crystal  space group  case  method  remark  result
IrSn4(010) surface  Ccce  11.5-Å-thick slab  DFT-PBEsol  -  work function 4.25 eV
CaPtPdIn  F-43m  Cd substitutional on Ca, 1/8 substitution  DFT-r2SCAN  -  DOS within ~0.4 eV of EF 0.418 states/eV per atom
MnFe3Ni  R3m  -  PBEsol+DMFT  -  largest persistent d-electron local moment in the paramagnet 0.872 Bohr magnetons; largest instantaneous d-electron local moment 2.177 Bohr magnetons; quasiparticle mass renormalization 1.954
MoIn2SbO8  Cmmm  neutral O monovacancy (next to 2 In and 1 Sb), 24-site supercell  DFT-r2SCAN  not the ground state  mean outward relaxation of the nearest neighbours around the defect 0.016 Å; maximum displacement of a host atom from its unrelaxed position 0.128 Å
La5Ga2Sn  I4/mcm  neutral H in an interstitial position, 32-site supercell  DFT-r2SCAN  -  DOS within ~0.4 eV of EF 0.927 states/eV per atom
Ir2RhGa4  I4/mmm  neutral Rh on the Ir site, supercell size: 28 atoms, reference: pure elements  DFT-HSE06  doubtful: it includes the strain energy of another functional's geometry  ΔEf -0.67 eV
Sn2HgS3(100) surface  I4/mmm  8.1-Å-thick slab  DFT-HSE06  -  calculated band gap 1.93 eV
Ru4Zn2GaGe  P4/mmm  -  DFT-PBEsol  -  DOS within ~0.4 eV of EF 0.991 states/eV per atom